Computed values

## aqueous [Ge(C2H3NO2)(OH)4]²⁻, octahedral, singlet, ligand bound by 1 O on N and 1 carbonyl O; ligand, in any protonation state: acetohydroxamate
B3LYP-D4/C-PCM with 12 explicit outer waters results
mean bond length from Ge to the ligand's O on N: 1.948 Å
mean bond length from Ge to the ligand's carbonyl O: 1.997 Å
⟨r(Ge–OOH)⟩: 1.889 Å
number of hydrogen bonds accepted from the solute by outer-shell water molecules: 1
number of HOH···solute hydrogen bonds from the outer waters: 10